First-principles data

[r²SCAN+rVV10] one Cu atom on suspended single-layer 1H-MoSe2 with two adjacent Se2 double vacancies, each an empty column, at the first-order saddle point of the penetration path: deformation energy of the sheet = 1.51 eV
[r²SCAN+rVV10] lone gold adatom on suspended monolayer 1H-WS2 with one oxygen dopant replacing an S atom of the upper face, at the first-order saddle point of the penetration path: deformation energy of the sheet = 8.50 eV
[r²SCAN+rVV10] single Hf atom on freestanding h-BN monolayer with a 21.8° tilt grain boundary of pentagon-heptagon (5-7) pairs containing B-B bonds, at the first-order saddle point of the penetration path (remark: an electronic state is unsure): deformation energy of the sheet = 9.51 eV
[r²SCAN+rVV10] one Ta atom on a substrate-free 1T-TiS2 single layer with an isolated S vacancy in the upper atomic plane of S, at the first-order saddle point of the penetration path: deformation energy of the sheet = 4.63 eV
[r²SCAN+rVV10] W adatom on freestanding pristine 1H-WSe2 monolayer, biaxially stretched by 2%, at the first-order saddle point of the penetration path (remark: the top is a crossing of two electronic states): deformation energy of the sheet = 0.66 eV
[r²SCAN+rVV10] one Zn atom on free-standing monolayer h-BN with a four-atom hole (one N and its three neighbours) whose 6 rim atoms each carry one H, at the transition state for passing through: deformation energy of the sheet = 0.55 eV
[rev-vdW-DF2] lone zirconium atom on a free-standing one-layer 1H-NbS2 membrane with one missing S atom in the top face, at the first-order saddle point of the penetration path: deformation energy of the sheet = 3.45 eV
[r²SCAN+rVV10] single Co atom on freestanding h-BN monolayer with a 21.8° tilt grain boundary of pentagon-heptagon (5-7) pairs containing B-B bonds, at the first-order saddle point of the penetration path: deformation energy of the sheet = 4.48 eV
[r²SCAN+rVV10] one Pd atom adsorbed on a freestanding 1H-MoS2 monolayer bearing one upper-surface V_S, at 4% biaxial tension, at the first-order saddle point of the penetration path: deformation energy of the sheet = 3.34 eV
[r²SCAN+rVV10] one W adatom on free-standing monolayer 1H-MoS2 with two S vacancies, one per face at the closest possible separation, under 2% biaxial tensile strain, at the first-order saddle point of the penetration path: deformation energy of the sheet = 3.09 eV
[r²SCAN+rVV10] one K atom on a substrate-free 1T-SnS2 single layer with an isolated S vacancy in the upper atomic plane of S, at the first-order saddle point of the penetration path: deformation energy of the sheet = 2.60 eV
[r²SCAN+rVV10] one Ga atom on free-standing monolayer 1H-MoS2 with a 21.8° tilt boundary of pentagons and heptagons, with S-S bonds, at the transition state for passing through: deformation energy of the sheet = 1.68 eV